Calculated properties

crystal & space group & system & method & remark & result \\
\hline
HfO2 & Pca21 & Si on Hf's site next to a vacancy of O, charge -3, spin 1/2, on the O site with 3 Hf at a mean 2.10 Å, about C1 symmetry, nucleus: Si with 2 O at 1.76 to 1.79 Å and 2 Hf at 2.59 to 2.83 Å, part of the defect and with the most spin & HSE06 hybrid DFT & the electron may be partly the host's own & net unpaired spin inside the atomic Voronoi polyhedron 0.268 electrons; N_s↑ − N_s↓ in the atom's PAW sphere 0.024 electrons; local p-channel spin population (PAW-sphere projection) 0.072 electrons; atomic d spin population ρ_d (PAW sphere) 0.011 electrons \\
an O vacancy with added 2 H near the interface of SiO2 on 4H-SiC(11-20) & - & 0.6 Å into the amorphous SiO2 from interface 1 & HISS & one site in one model; one charge is only metastable; the passivant doesn't stay bonded at the defect; a nearby site is lower; a lower state of another sort isn't counted; the defect moves or rebonds away from this site; the same calculation in HSE06 missed its lab check & defect level (+2/+1) above E_V of 4H-SiC -0.31 eV \\
wurtzite AlN & P63mc & C on N's site next to a vacancy of N, charge +3, Cs symmetry & HSE06 at r²SCAN's lattice & - & interatomic distance d_C–Al from the defect C, averaged over 2 adjacent Al atoms 1.911 Å \\
one Sc atom on a free-standing octahedral (1T) HfSe2 monolayer missing one Se atom from the upper face and a nearest Se atom from the lower face & - & - & HSE06+rVV10 on r²SCAN+rVV10 geometries & not checked against measurements; may not be converged; the empty opening is metastable & energy barrier for passing through the monolayer from the landing site 1.40 eV \\
gas-phase ion-pair formation e⁻ + W(CO)4(PMe3) → W(CO)3(PMe3)⁻ + CO⁺ + e⁻ & - & - & ωB97M-V//ωB97X-D3(BJ) & not checked against measurements & reaction threshold energy from thermochemistry at 0 K 14.88 eV \\
perovskite cell of 8 SrZrO3 units with 1 of its strontium atoms replaced by magnesium & - & zero stress, Pm & DFT (PBEsol) & not checked against measurements & lowest zone-center optical phonon frequency of the 40-atom cell without LO-TO splitting 72 cm⁻¹; highest Γ-point optical phonon frequency (40-atom cell, without LO-TO splitting) 781 cm⁻¹ \\
amorphous Ga2O3 & - & Ga atom (bonded to 4 O; 3.47 Å from the defect) at interstitial H (charge -1; as H on metal; nearest metals Ga at 1.6 Å, Ga at 1.9 Å, Ga at 2.9 Å, Ga at 3.0 Å and Ga at 3.4 Å) & LAK on r²SCAN geometries & such values missed their lab check; a learned potential made the glass; usually not the lowest form at this charge; includes a lasting rearrangement of the glass & ⁷¹Ga C_Q 20.3 MHz \\
gaseous MnCl(CO)3 & - & name: tricarbonylchloromanganese & CCSD(T)//ωB97X-D3(BJ) & not checked against measurements; a large triples correction & adiabatic IE 7.26 eV \\
unsupported 6-cation-layer (111) slab cleaved from ferroelectric o-ZrO2 (Pca21) & - & P along c, +P face capped with 1 OH⁻ and −P face with 1 H⁺, 2 Gd substituting Zr plus 1 O vacancy per 46 Å² cell, dopants in the top cation layer of the −P face & one-shot HSE06 on r²SCAN+rVV10 orbitals and geometries & not checked against measurements; includes a lasting rearrangement of the host & solution energy relative to bixbyite Gd2O3 and monoclinic ZrO2 -0.494 eV per Gd \\
alpha-Al2O3 & R-3c & Rh on Al's site, charge -1, spin 1/2, about C1 symmetry, nucleus: O with 4 Al at 1.81 to 2.01 Å, 4.27 Å from the atom with the most spin & HSE06 hybrid DFT & - & a_iso(¹⁷O) -4.18 MHz; anisotropic part b of the ¹⁷O hyperfine interaction (A∥ = a_iso + 2b) -0.63 MHz; net unpaired spin inside the atomic Voronoi polyhedron 0.004 electrons; local p-channel spin population (PAW-sphere projection) 0.002 electrons \\
fluorinated anatase TiO2(001), with 4.7 terminal F per nm² & - & recoil ejection of O from the surface, PKA: O with 3 O–Ti bonds to the surface, depth from topmost atom: 1.90 Å, E_PKA = 13.44 eV, direction: outward normal, cell: 1.28 nm², temperature: 0 K, one trajectory & r²SCAN molecular dynamics & - & max. O restoring force 6.55 eV/Å; height of the O atom above its initial position when the force peaks 1.43 Å; off-normal flight angle at the point of O escape 35 °; surface-parallel component of the O kinetic energy at escape 0.20 eV; slab kinetic energy at the moment of O escape 1.60 eV; maximum substrate atom displacement at the moment of O escape 1.11 Å \\
InGaZnO4 (amorphous, quench rate = 270 K/ps) & - & O atom (bonded to 3 In and 1 Ga; 3.03 Å from the defect) at an O vacancy with one H 4.0 Å away (charge -1; as H on metal; the missing O was bonded to 2 In and 1 Ga; the metals nearest to the vacant site are Zn at 1.7 Å, In at 2.0 Å, In at 2.5 Å, Zn at 3.0 Å and Ga at 3.5 Å) & LAK on r²SCAN geometries & such values missed their lab check; a learned potential made the glass; it may ionize in a larger cell; metals trap two of the electrons, and in HSE06 such forms are almost never as stable as charge +1 & oxygen-17 quadrupolar coupling C_Q -2.31 MHz \\
CaCu9Cd2 & P4/mbm & r2SCAN structure & r²SCAN + Boltzmann transport with a constant relaxation time & this method missed its lab check on Hall coefficients for a constant mean free path & ordinary Hall coefficient R_0 at 295 K in a weak field parallel to a (negative for electron-like carriers) -1.11 ×10⁻¹⁰ m³/C; R_H (ordinary, B → 0, B ∥ c, T = 295 K, negative if electron-like) -1.89 ×10⁻¹⁰ m³/C; 295 K ordinary Hall coeff. (low field, avg. over directions, − for electrons, + for holes) -1.37 ×10⁻¹⁰ m³/C \\
bulk CrF3 crystal & R-3c & etch reaction CrF3(s) + 2 Hacac(g) → CrF(acac)2(g) + 2 HF(g) & HSE06-D3(BJ)//r²SCAN+rVV10 & only r2SCAN+rVV10 has a lab check's verdict & overall reaction energy per removed atom 1.87 eV \\
the reaction HBr* → Br* + H* on Si/Ti-terminated C54-TiSi2(131) (axes a < b < c) & - & - & RPBE//rev-vdW-DF2 & probably too high; no saddle, as the path falls straight to the products; the top lies below the separated reactants or products & maximum energy along the proposed reaction path, relative to the adsorbed reactant -0.08 eV; maximum energy along the proposed reaction path, relative to the gas-phase reactant -0.33 eV \\
isolated Ti adatom on Ag(111) & - & without surface reaction & RPBE & the same calculation in r2SCAN+rVV10 missed its lab check & E_b = E_slab + E_atom − E_slab+atom 2.15 eV \\
zinc-blende cadmium sulphide & F-43m & substitutional Te impurity at the S site (Te(S)) & HSE06 hybrid DFT & a charge may not be stable & (0/2+) thermodynamic transition level above the valence band edge 0.04 eV; (0/2+) thermodynamic transition level below the conduction band edge 2.07 eV \\
amorphous indium gallium oxide with an atomic In:Ga ratio of 1:5 & - & O atom (of those within 4 Å) whose 1s level changes most at an O vacancy holding one H (charge +1) & LAK on r²SCAN geometries & such values missed their lab check; a learned potential made the glass; some sites aren't minima in HSE06; some sites include a lasting rearrangement of the glass & average magnitude of C_Q = e²qQ/h for ¹⁷O across 24 sites 4.96 MHz; min abs(C_Q) of ¹⁷O over 24 sites 1.72 MHz; largest absolute ¹⁷O quadrupole coupling constant C_Q among 24 sites 6.46 MHz; ¹⁷O C_Q magnitude std. dev. (1σ, 24 sites) 1.19 MHz; average of abs(C_Q) for oxygen-17 over the 11 sites where it is bound to 3 Ga 5.14 MHz; mean absolute ¹⁷O NQCC (C_Q) for the 10 sites with a first coordination shell of 1 In and 2 Ga 5.44 MHz \\
cubic ordered Mg0.25Zn0.75Se & P-43m & substitutional I impurity at the Se site (I(Se)), ordered alloy & DD-RSH-CAM + a hydrogenic model with r²SCAN's band mass & this method missed its lab check & (0/+) thermodynamic transition level above the valence band edge 3.34 eV; (0/+) thermodynamic transition level below the conduction band edge 0.03 eV \\
zinc-blende ZnSe & F-43m & In on Zn's site next to a vacancy of Se, charge -1, atom: Zn with 1 Zn at 2.48 Å and 3 Se at 2.51 to 2.90 Å, 2.0 Å from the defect & HSE06 ΔSCF on r²SCAN geometries & such values missed their lab check, which had only other elements & Zn 2p core-level binding energy shift from the defect-free crystal -0.78 eV \\
N dangling bond (backed by two Si) with added F near the interface of nitrided SiO2 on Si0.75Ge0.25(110) strained to Si & - & 0.2 Å from interface 2 on the Si0.75Ge0.25 side & HISS & one site in one model; shallow levels aren't counted; a lower structure may be missing & thermodynamically stable charge state for all Fermi levels in the Si0.75Ge0.25 gap 0.00 e \\
Bi segregated to the Σ3(110) twist grain boundary of bcc Mo & - & Mo-site substitution at the loosest site, GB area per solute 0.84 nm² & r2SCAN meta-GGA & this method missed its lab check & E_seg relative to a substitutional site in bulk Mo (negative if bound) -0.24 eV \\
(001)-oriented tetragonal iron platinum surface & P4/mmm & L1₀, 18.6 Å slab, relaxed 1×1 cell, cleaved between planes 1.86 Å apart into Fe- and Pt-terminated faces, top Pt atom of the Pt-terminated face & DFT (PBEsol) & - & atomic displacement along the outward surface normal from the bulk-truncated position -0.10 Å; lateral atomic relaxation from the bulk-truncated position 0.00 Å; Bader charge -0.39 e; shortest platinum-iron distance 2.584 Å; atomic moment μ_at 0.34 μ_B \\
reaction SiH3N(CH3)2* → SiH2N(CH3)2* + H* on Si-terminated IrSi(011) (axes b < a < c) precovered with 3.8 PF3 per nm² & - & supercell area of 1.57 nm² & rev-vdW-DF2 & this method missed its lab check on clean surfaces' barriers; the layer rearranges into a higher form than its reference, and a lower one may exist & energy barrier for the surface reaction from the adsorbed initial state 0.38 eV \\
the aqueous cleavage of the Si-Ge bond of SiH(GeH3)(OH)-GeH3 (a cluster model of SiGe) by HF2⁻ with NH4⁺ & - & 3 further explicit waters, etchant at 1 mol/L, its parts already together, associative path & ωB97M-V/SMD//B3LYP-D4 & this method missed its lab check & ΔG_RC relative to isolated reactants (T = 25 °C) 22.9 kJ mol⁻¹; relative Gibbs energy of TS1 (Si-F formation, 25 °C, separated reactants taken as zero) 56.7 kJ mol⁻¹; relative free energy ΔG of the adduct IM1 at 25 °C (separated reactants taken as zero) 35.1 kJ mol⁻¹; free energy of the second transition state (Si–Ge bond breaking) relative to the isolated reactants at 25 °C 55.6 kJ mol⁻¹; free energy of intermediate 2, with the bond cleaved and a new group on the centre, relative to the isolated reactants at 25 °C 41.2 kJ mol⁻¹; Gibbs free energy of TS3 (3 H transfers) relative to the separated reactants at 25 °C 46.4 kJ mol⁻¹ \\
amorphous indium zinc oxide with an atomic In:Zn ratio of 2:1 & - & In atom (bonded to 6 O at 2.09 to 2.40 Å), undefected host, quenched structure no. 6 & r²SCAN with semicore states & such values missed their lab check, which had only other elements; a learned potential made the glass & QCC C_Q for In-115 -280 MHz \\
gaseous Fe(C6H6)(C4H6) & - & name: (benzene)(butadiene)iron & ωB97M-V//ωB97X-D3(BJ) & not checked against measurements; the double hybrid and the other functionals disagree & first vertical ionization energy 6.21 eV; adiabatic IE 5.67 eV \\
the reaction Rh(acac)(CO)2* + O* → Rh(CH3C(O)CHC(CH2)O)(CO)2* + OH* on Rh(211) precovered with 7.9 O per nm² & - & 1.78 nm² cell, acac: acetylacetonate & rev-vdW-DF2 & the barrier may be too high, as the path starts above the reactants' lowest state; the layer rearranges into a higher form than its reference, and a lower one may exist & d(C–H) at the transition state for the bond being cleaved 1.34 Å; length of the forming H-O bond in the transition state 1.27 Å; absolute value of the transition-state imaginary frequency, frozen slab 1284 cm⁻¹; Q_ads^TS (Bader, net) -0.78 e; zero-point vibrational energy correction to the forward reaction barrier -0.22 eV \\
copper (110) (clean starting surface, added bromine coverage 8.4 nm⁻²) & - & recoil ejection of Br from the surface, PKA: Br with 5 Br–Cu bonds to the surface, depth from topmost atom: 0.16 Å, E_PKA = 3.157 eV, direction: outward normal, cell: 0.72 nm², temperature: 0 K, one trajectory & r²SCAN molecular dynamics & may be off, as the trajectory didn't conserve energy well & restoring force F acting on the recoiling Br atom at 21.55 fs 1.24 eV/Å; restoring force F acting on the recoiling Br atom at 39.99 fs 1.25 eV/Å; restoring force F acting on the recoiling Br atom at 65.42 fs 1.04 eV/Å; restoring force F acting on the recoiling Br atom at 95.85 fs 0.80 eV/Å; restoring force F acting on the recoiling Br atom at 125.35 fs 0.59 eV/Å; restoring force F acting on the recoiling Br atom at 167.2 fs 0.36 eV/Å \\
the gas-phase ligand exchange WF6 + In(CH3)3 → W(CH3)F5 + In(CH3)2F & - & - & transition-state theory with Eckart tunneling on ωB97M-V//ωB97X-D3(BJ) (ωB97X-V for some structures) & not checked against measurements & log10 of the high-pressure-limit rate constant (cm³ molecule⁻¹ s⁻¹) at 100 °C -23.2; log10 of the high-pressure-limit rate constant (cm³ molecule⁻¹ s⁻¹) at 200 °C -21.5; log10 of the high-pressure-limit rate constant (cm³ molecule⁻¹ s⁻¹) at 300 °C -20.4; log10 of the high-pressure-limit rate constant (cm³ molecule⁻¹ s⁻¹) at 400 °C -19.6 \\
amorphous gallium zinc oxide with an atomic Ga:Zn ratio of 1:2 & - & O atom (bonded to 4 Zn; 2.92 Å from the defect) at an O vacancy holding one H (charge -1; as H on metal; the missing O was bonded to 1 Ga and 3 Zn; nearest metals Zn at 1.7 Å, Ga at 1.9 Å, Zn at 1.9 Å, Zn at 2.0 Å and Zn at 3.5 Å) & r2SCAN meta-GGA & not checked against measurements; a learned potential made the glass; it may ionize in a larger cell; metals trap two of the electrons, and in HSE06 such forms are almost never as stable as charge +1; without the cell's charged background, about 0.2 eV higher per unit of positive charge; with the core hole its sign may differ & O 1s binding energy shift in the initial-state approximation, relative to the O mean in the pristine film -0.16 eV; defect-induced initial-state shift in the O 1s binding energy of the same atom -0.10 eV \\
amorphous indium gallium oxide with an atomic In:Ga ratio of 3:1 & - & hydroxyl's H at interstitial H (charge -1; with two electrons trapped on metals) & r2SCAN meta-GGA & such values missed their lab check, which had only other elements; a learned potential made the glass; most sites may ionize in a larger cell; some sites aren't minima in HSE06; some sites include a lasting rearrangement of the glass; most sites are probably less stable than at charge +1 & mean absolute value of C_Q(H-2) over the 9 sites where its O neighbour is bonded to 3 In 0.201 MHz; arithmetic mean of the ²H C_Q magnitudes at the 4 sites where the O carrying the H is bound to 1 In and 1 Ga 0.211 MHz \\